Computed values

Ge1 N2 Ti1 (R-3m, #166) was studied in r2SCAN meta-GGA, where its cell volume per atom equals 10.9 A^3/atom. InAlAsSb (Pmm2) (+1.5% biaxial strain in the (100) plane) was studied in DFT (PBE), where its largest Sb–ligand distance in the first coordination shell equals 2.831 angstrom and its perpendicular strain ε⊥ along the (100) normal equals -0.934 %.